Calculations on Y4C12P3 (P-3m1, no. 164) with rev-vdW-DF2 yield a computed electronic band gap of 0.00 eV.
Calculations on Ge3Te4 (P-3m1, no. 164) (no spin) with r2SCAN+rVV10 yield a computed electronic band gap of 0.00 eV.
Calculations on Bi4CoRh3Te4 (R3, no. 146) with HSE06 yield a computed electronic band gap of 0.40 eV.
Calculations on BAsO3 (Pna2_1, no. 33) with G0W0 with spin-orbit coupling yield a computed electronic band gap of 8.05 eV.